First-principles data

| formula | case | method | remark | result |
|---|---|---|---|---|
| Pca2₁ HfO2 with 6.25% Sc on cation sites, compensated by vacancies on 1.56% of O sites | (001) film, in-plane biaxial strain 0%, a single quasi-random Hf30Sc2O63 configuration, best (lowest) unconstrained path found for reversing P in 32 f.u. | PBEsol | not checked against measurements; the path passes a structure below both polar states | polarization switching barrier 30.2 meV per formula unit |
| tetragonal (P42/nmc) Hf0.5Zr0.5O2:Al,F with Al at a cation-site fraction of 6.25% and F at an anion-site fraction of 3.12% | zero external stress, random alloy modelled by one Hf15Zr15Al2O62F2 SQS | r²SCAN+rVV10 | not checked against measurements | theoretical band-gap energy (counting any defect levels) 4.7 eV |
| aqueous conversion of [Cu(H2PO2)(H2O)2] (distorted T-shaped, singlet, ligand bound by 1 O) to [Cu(H2PO2)(H2O)] (linear, singlet, ligand bound by 1 O) | balanced by liquid water; ligand, in any protonation state: hypophosphite | PBE0-D3(BJ)/SMD//B3LYP-D4 with no outer waters | not checked against measurements | standard-state Gibbs free energy change (25 °C) -1.1 kJ/mol |
| single Ru adatom at a close-packed step on vicinal Ag(100) | - | transition-state theory on RPBE with r²SCAN+rVV10's prefactor | the same calculation in r2SCAN+rVV10 missed its lab check on barriers; the adatom is metastable, as it's lower once it enters or rearranges the surface; the prefactor is assumed, and may be tenfold off | interlayer mass-transport rate per path, exchange mechanism, downward, at 25 °C 1.2e+09 s⁻¹; interlayer mass-transport rate per path, exchange mechanism, downward, at 100 °C 6e+09 s⁻¹; interlayer mass-transport rate per path, exchange mechanism, downward, at 250 °C 3.8e+10 s⁻¹; interlayer mass-transport rate per path, exchange mechanism, downward, at 400 °C 1.1e+11 s⁻¹ |
| non-crystalline Al2O3 carrying 7.2 fluorine atoms per nm² of surface | Cl atom (bonded to Ta; Cl-Ta 2.33 Å) of intact adsorbed TaCl5, θ = 0.90 nm⁻² | PBEsol ΔSCF on r²SCAN+rVV10 geometries | not checked against measurements; one small patch, and a learned potential made the glass; the surface is metastable, as it has a lower form; a bond of the surface opens | Cl 2p3/2 binding energy shift with respect to the mean Cl bonded to Ta in the free TaCl5 molecule (5 atoms) -1.22 eV |
| a-InGaZnO (In:Ga:Zn = 5:1:6) | O atom (bonded to 1 In, 1 Ga and 2 Zn; 3.04 Å from the defect) at an O vacancy holding one H (charge +1; as H on metal; the missing O was bonded to 4 Zn; nearest metals Zn at 1.9 Å, Zn at 1.9 Å, Zn at 1.9 Å, Zn at 2.2 Å and Ga at 3.4 Å) | LAK on r²SCAN geometries | such values missed their lab check; a learned potential made the glass | NQCC C_Q for ¹⁷O 1.93 MHz |
| initially clean Al(111) with 4.8 Br atoms added per nm² | recoil ejection of Br from the surface, kick along the outward normal to the Br atom, which has 1 Br-Al bond to the surface and is outermost, 0.83 nm² cell at 0 K, one trajectory after a recoil of 3.912 eV, the departing fragment being the kicked atoms with any ligands that hung on them, less any that have broken away | r²SCAN molecular dynamics | - | restoring force on the departing fragment at 194 fs 0.69 eV/Å; restoring force on the departing fragment at 271.92 fs 0.39 eV/Å |
| GaN | nearest-neighbor P_N–Fe_Ga pair, charge 0, spin 5/2, about C3v symmetry, nucleus: P with 3 Ga at 2.22 Å and 1 Fe at 2.25 Å, part of the defect, 2.25 Å from the atom with the most spin | HSE06 | the isotropic part lacks core polarization | eigenvalue of A(³¹P) closest to zero 53.3 MHz; intermediate-magnitude principal value of the ³¹P hyperfine tensor 53.3 MHz; ³¹P HFC A_zz (principal value of largest magnitude) 87.7 MHz |